Compound  Space group  Theory  V/N [Å3/atom]
Al2Mg2NaSbTe4  Cm, no. 8  r2SCAN+rVV10  32.7
In3ScSe6  R3, no. 146  r2SCAN+rVV10  25.2
Si2SeS3  P2_1/c, no. 14  DFT (r2SCAN)  26.9
CoZr4P  P4/mcc, no. 124  DFT (r2SCAN)  18.6
RuLaGe  P4/nmm, no. 129  DFT (r2SCAN)  22.2
BeMgSe2  Pna2_1, no. 33  DFT (r2SCAN)  21.4
ZnHfSi  I4/mmm, no. 139  DFT (r2SCAN)  16.1
AlBe3CuO5  P6_3mc, no. 186  DFT (r2SCAN)  8.0
Nb2Ti2Mg5C3O6  P-3m1, no. 164  r2SCANh  9.9
ZnZr5Sb2  C2, no. 5  r2SCAN+rVV10  21.2
MoSc22LuSe24S24  P1, no. 1  DFT (r2SCAN)  21.5
Tl8Al4Si2Te3Se11  P1  DFT (r2SCAN)  31.2